Computed values

R-3m Ti8C5(01-12) on P-4m2 AlInAs2(100) [zincblende (110)]
functional: r2SCAN+rVV10
minimum interfacial distance: 2.03 Å
interfacial dipole energy: -0.609 eV

P42/mnm ZnF2(100) on I41/amd ZrSiO4(110), fit 2
functional: r2SCAN+rVV10
work per unit area to separate the interface into two free surfaces: 1.94 J m-2
minimum interfacial distance: 1.96 Å
interfacial dipole energy: 0.0364 eV

cubic RuAl(100)/orthorhombic SrHfO3(010)
functional: r2SCAN+rVV10
minimum interfacial distance: 2.10 Å
interfacial dipole energy: 0.786 eV

cubic Ir(100)/cubic BaSnO3(100)
functional: r2SCAN+rVV10
remark: this method failed a lab check: work of separation
work per unit area to separate the interface into two free surfaces: 2.16 J m-2

tetragonal ZrO2(100)/cubic Si(100)
functional: r2SCAN+rVV10
work per unit area to separate the interface into two free surfaces: 1.53 J m-2
minimum interfacial distance: 1.70 Å
interfacial dipole energy: -1.87 eV

cubic LiCl(100)/pyrochlore Ca2Ta2O7(110)
functional: r2SCAN+rVV10
work per unit area to separate the interface into two free surfaces: 0.615 J m-2
minimum interfacial distance: 1.92 Å
interfacial dipole energy: 0.335 eV

Ir3Ta–a-HfO2 interface
functional: r²SCAN
remark: a learned potential made the glass; this method failed a lab check: effective work function on HfO₂
effective work function: 4.39 eV

BaLa on amorphous HfSiO4
functional: r²SCAN
remark: a learned potential made the glass; this method failed a lab check: effective work function on HfO₂
effective work function: 3.56 eV

(100)-oriented Sc6Al2O surface in Fm-3m
functional: r2SCAN+rVV10
surface energy γ: 1.48 J m-2

cubic TaC(100) contact on rhombohedral GeTe(11-20)
functional: r2SCAN+rVV10 with HSE06 band edges
remark: this method failed a lab check: a barrier's change between two metals on one substrate
Schottky barrier to the conduction band: 0.525 eV

(20-21)-oriented ErIr3B2 surface in P6/mmm
functional: r²SCAN
work function φ: 4.40 eV

GaAs0.0625Sb0.9375/Al0.75Ga0.25As0.0625Sb0.9375 on GaSb(001)
functional: HSE06 + SOC
conduction band discontinuity ΔEc (positive if higher in Al0.75Ga0.25As0.0625Sb0.9375): 0.547 eV
valence band discontinuity ΔEv (positive if higher in GaAs0.0625Sb0.9375): 0.365 eV
calculated energy gap of GaAs0.0625Sb0.9375: 0.500 eV
calculated energy gap of Al0.75Ga0.25As0.0625Sb0.9375: 1.41 eV

amorphous SiO2/HfO2 with an oxide layer of 50% Ba and 50% Ho
functional: r²SCAN
remark: a learned potential made the glass
added thickness: 2.82 Å
energy relative to the crystalline oxide, normalised per cation: -0.800 eV

cubic CaSe(100) grown on cubic SrZrO3(100)
functional: r2SCAN+rVV10 with HSE06 band edges
valence band discontinuity ΔEv (positive if higher in CaSe): 2.38 eV
conduction band discontinuity ΔEc (positive if higher in CaSe): 0.379 eV

MnFe4CoRh2 in P4mm, double counting: fixed, kelvin: 600
functional: r2SCAN+DMFT at 600 K with a fixed double counting
minimum of the magnetic-ion character at the VBM and at the CBM (DMFT, 0 if gapless or if the gap is set by a wide band): 0.00 %

tetragonal AgAlS2(101) grown on defect chalcopyrite ZnIn2Se4(100)
functional: r2SCAN+rVV10 with HSE06 band edges
valence band discontinuity ΔEv (positive if higher in AgAlS2): 0.0742 eV
conduction band discontinuity ΔEc (positive if higher in AgAlS2): 1.45 eV